hexagonal Fe₄GeO₈ (P6₃mc)
functional: r2SCAN meta-GGA
B_0: 161 GPa

tetragonal BaMn₂As₂ (I4/mmm), (001) face
functional: r2SCAN meta-GGA
remark: may be polar
γ_surf: 1.2 J/m^2